formula & case & method & remark & result \\
\hline
a-InGaZnO$_4$ slab with a surface OH concentration of 6.9 per nm² & reaction O-H* + ZnMe2 → O-ZnMe* + CH4 (first ligand exchange), 1.16 nm² surface cell & r2SCAN+rVV10 & this method missed its lab check on barriers; one patch of a glass that a learned potential made & activation energy from the adsorbed state 0.62 eV; transition state energy E$_{TS}$ referenced to the non-interacting reactants -0.41 eV; E(TS) − E(adsorbed products) 1.11 eV; effective barrier with desorption included (largest climb from any state to a later one along the reaction path) 0.62 eV \\
non-crystalline In–Ga–Zn oxide with [In]:[Ga]:[Zn] = 1:4:1 & Zn atom (bonded to 5 O; 3.19 Å from the defect) at interstitial H (charge -1; as H on metal; nearest metals Ga at 1.7 Å, Ga at 1.8 Å, Ga at 2.7 Å, Ga at 2.9 Å and Zn at 3.2 Å) & DFT-r2SCAN & not checked against measurements; a learned potential made the glass; usually not the lowest form at this charge; without the cell's charged background, about 0.2 eV higher per unit of positive charge; with the core hole its sign may differ & initial-state chemical shift of the Zn 1s binding energy from its mean in the defect-free film -0.51 eV; initial-state zinc 1s core-electron binding energy minus that of the same atom without the defect -0.18 eV \\